Calculated properties

Formula; Symmetry; Case; Theory; Result
germanium; Fd-3m, #227; ordered Sn-for-Ge substitution (1 per 16 Ge sites), neutral Ge15Sn cell of symmetry R3m; DFT-PBEsol; mean lattice constant a (of the host's cell) 5.734 Å
molybdenum; Im-3m, #229; ordered Te-for-Mo substitution (1 per 16 Mo sites), neutral Mo15Te cell of symmetry Pm-3m; DFT-r2SCAN; mean lattice constant a (of the host's cell) 3.166 Å
tungsten; Im-3m, #229; ordered Ta-for-W substitution (1 per 16 W sites), neutral W15Ta cell of symmetry Pm-3m; DFT-r2SCAN; mean lattice constant a (of the host's cell) 3.174 Å
ruthenium; P63/mmc, #194; ordered Pb-for-Ru substitution (1 per 16 Ru sites), neutral Ru15Pb cell of symmetry P-6m2; DFT-r2SCAN; "mean lattice constant a (of the host's cell) 2.735 Å; mean lattice constant c (of the host's cell) 4.331 Å"
titanium nitride; Fm-3m, #225; ordered W-for-Ti substitution (1 per 8 Ti sites), neutral Ti7WN8 cell of symmetry Fm-3m; DFT-r2SCAN; mean lattice constant a (of the host's cell) 4.241 Å